- H_O (one H on an O site) in amorphous In-Ga-Zn oxide with In:Ga:Zn = 2:3:1: HISS (remark: a learned potential made the glass; not checked against measurements; some of its traps are shallow in r2SCAN, and may ionise in a larger cell) site-to-site standard deviation of the +1/-1 thermodynamic transition level 0.27 eV, spread (1σ) of the +1/-1 defect transition level over sites, once any downhill hop has occurred in each charge state 0.24 eV
- interstitial H in a non-crystalline In-Ga-Zn mixed oxide (In:Ga:Zn = 2:2:1 by moles of metal): r2SCAN (remark: a learned potential made the glass; not checked against measurements; the RPA puts such levels lower in energy; some of its traps are shallow in r2SCAN, and may ionise in a larger cell) site-to-site standard deviation of the +1/-1 thermodynamic transition level 0.24 eV, spread (1σ) of the +1/-1 defect transition level over sites, once any downhill hop has occurred in each charge state 0.24 eV
- Cl occupying the oxygen site in underdense a-InGaZnO$_{4}$ (ρ = 5.24 g cm⁻³): HISS (remark: a learned potential made the glass; not checked against measurements; some of its traps are shallow in r2SCAN, and may ionise in a larger cell) site-to-site standard deviation of the +1/-1 thermodynamic transition level 0.23 eV
- an O vacancy holding one H in amorphous In-Ga-Zn oxide (In:Ga:Zn = 10:1:1): HSE06 (remark: a learned potential made the glass; not checked against measurements; the RPA puts such levels lower in energy; leaves out sites that trap nothing; some of its traps are shallow in r2SCAN, and may ionise in a larger cell) site-to-site standard deviation of the +1/-1 thermodynamic transition level 0.35 eV, spread (1σ) of the +1/-1 defect transition level over sites, once any downhill hop has occurred in each charge state 0.31 eV
- nitrogen substituting for oxygen in amorphous indium gallium zinc oxide (In:Ga:Zn = 3:1:1): HSE06 (remark: a learned potential made the glass; not checked against measurements, and a related check on crystals missed) site-to-site standard deviation of the +1/-1 thermodynamic transition level 0.32 eV, site-to-site spread (1σ) in the (+1/-1) defect level position above E$_{v}$ 0.29 eV
- F_O defect in amorphous In$_{2}$O$_{3}$: HISS (remark: a learned potential made the glass; not checked against measurements; some sites trap no further electrons; some of its traps are shallow in r2SCAN, and may ionise in a larger cell) site-to-site standard deviation of the +1/-1 thermodynamic transition level 0.46 eV
- nitrogen substituting for oxygen in amorphous indium gallium zinc oxide (In:Ga:Zn = 2:1:1): DD-PBE0 (remark: a learned potential made the glass; not checked against measurements, and a related check on crystals missed) site-to-site standard deviation of the +1/-1 thermodynamic transition level 0.24 eV, site-to-site spread (1σ) in the (+1/-1) defect level position above E$_{v}$ 0.25 eV
- H at an O vacancy site in amorphous In Zn oxide with In and Zn in the atomic ratio 1:5: HSE06 (remark: a learned potential made the glass; not checked against measurements; the RPA puts such levels lower in energy; leaves out sites that trap nothing; some of its traps are shallow in r2SCAN, and may ionise in a larger cell) site-to-site standard deviation of the +1/-1 thermodynamic transition level 0.34 eV, spread (1σ) of the +1/-1 defect transition level over sites, once any downhill hop has occurred in each charge state 0.34 eV
- H at an O vacancy site in amorphous In Zn oxide with In and Zn in the atomic ratio 1:1: HISS (remark: a learned potential made the glass; not checked against measurements; leaves out sites that trap nothing; some of its traps are shallow in r2SCAN, and may ionise in a larger cell) site-to-site standard deviation of the +1/-1 thermodynamic transition level 0.40 eV, spread (1σ) of the +1/-1 defect transition level over sites, once any downhill hop has occurred in each charge state 0.27 eV
- interstitial H in a non-crystalline In-Ga-Zn mixed oxide (In:Ga:Zn = 1:3:6 by moles of metal): r2SCAN (remark: a learned potential made the glass; not checked against measurements; the RPA puts such levels lower in energy) standard deviation over sites of the (+1/-1) transition level (only hydride configurations counted for charge -1) 0.18 eV
- interstitial H in amorphous In-Ga-O with an In/Ga atomic ratio of 1/2: HSE06 (remark: a learned potential made the glass; not checked against measurements; the RPA puts such levels lower in energy; some of its traps are shallow in r2SCAN, and may ionise in a larger cell) site-to-site standard deviation of the +1/-1 thermodynamic transition level 0.22 eV, spread (1σ) of the +1/-1 defect transition level over sites, once any downhill hop has occurred in each charge state 0.22 eV
- interstitial H in amorphous In-Zn-O with an In/Zn atomic ratio of 2/1: HSE06 (relaxed in HSE06) (remark: a learned potential made the glass; not checked against measurements; the RPA puts such levels lower in energy; some of its traps are shallow in r2SCAN, and may ionise in a larger cell) site-to-site standard deviation of the +1/-1 thermodynamic transition level 0.25 eV, spread (1σ) of the +1/-1 defect transition level over sites, once any downhill hop has occurred in each charge state 0.24 eV, standard deviation over sites of the (+1/-1) transition level (only hydride configurations counted for charge -1) 0.23 eV